Calculated properties

Task: estimate the DFT (r2SCAN) result for AlIr2NiZr3Mg2 in Amm2, #38.
Answer: CIELAB lightness L* 80, CIELAB a* (+ red, − green) -1, b* coordinate in CIELAB colour space 5 and CIELAB chroma 5

Task: estimate the DFT (r2SCAN) result for PdTi6Se2 in P-62m, #189.
Answer: real permittivity ε′ at 633 nm -4.3 and imaginary dielectric function ε_2(633 nm) 25